DFT results

Calculations on vacant N site near the junction of Si2N2O with the (001) surface of Si (1.4 Å into the amorphous Si2N2O from interface 1, total charge +1, reaction: among the atoms of the N vacancy + H2, a step that breaks N-Si, Si-Si and H-H and forms Si-H and Si-H) with r²SCAN + harmonic transition-state theory (remark: one path at one site in one model; a more direct path may be much lower; only H's modes are counted; no tunnelling; not checked against measurements) yield a forward kinetic isotope effect, kH/kD, at 125 °C of 2.4, a forward kinetic isotope effect, kH/kD, at 400 °C of 2.1, a factor by which the reverse reaction is faster with hydrogen than with deuterium at 125 °C of 2.4 and a factor by which the reverse reaction is faster with hydrogen than with deuterium at 400 °C of 1.8.

With r²SCAN on r²SCAN+rVV10 geometries, we obtain for a C atom (in C4H10OSi; bonded to 2 H, C and Si) of the adsorbed product of the step O-H* + O-Si(nPr)(OMe)2* → (O)2Si(nPr)(OMe)* + MeOH (earlier: Si(nPr)(OMe)3 binds at O-H and loses OMe as MeOH) on amorphous SiO2 with 4.1 OH groups/nm² (coverage 0.69 per nm²) (remark: one small patch, and a learned potential made the glass; the surface is metastable, as it has a lower form; the product may have lower forms) a Bader charge on C in the ground state of -0.73 e, a q_Bader(C) with the core hole (hole charge included) of -1.41 e and an increase in the adsorbate's Bader electron population with the core hole (an overestimate of the charge transfer) of 0.11.

With HSE06 ΔSCF on r²SCAN+rVV10 geometries, we obtain for a surface Zr atom (bonded to 6 O, and to O of the adsorbate; 1.5 Å below the adsorbate-free surface's top heavy atom; one of 2 alike) beside reacted hexafluoroacetylacetone (enol) (split into C5HF6O2 (on Zr) and H (on O)) on hydroxylated monoclinic ZrO2(-111), with 4.5 bridging OH per nm² (coverage 0.75 per nm²) (remark: its lab check passed, but had no case like this; other products may be lower; less sure for a transition metal in a compound) a zirconium 3d5/2 core-electron binding energy shift (ΔCEBE) from the same level in the substrate of 0.11 eV.

With r²SCAN, we obtain for self-trapped holes (a peroxide at charge +2) in amorphous In-Ga-Zn oxide (In:Ga:Zn = 2:3:1) (on atoms within a few Å of an O site at the top of the valence band, originally bonded to Zn at 1.90 Å, Zn at 1.92 Å, In at 2.07 Å) (remark: a learned potential made the glass; not checked against measurements, and a related check on crystals missed; a single hole may be bound too weakly; one site in one model; the holes would rather be in the valence band) an E_CBM - E(+1/0) of 1.51 eV and an E(+1/0) - E_VBM of -0.11 eV.